Calculated properties

r2SCAN+rVV10 run on SrLaTe₂ (P-3m1, no. 164) finished: reflectance at 450 nm = 18 %, reflectance at 550 nm = 12 %, reflectance at 633 nm = 14 %, reflectance at 650 nm = 14 %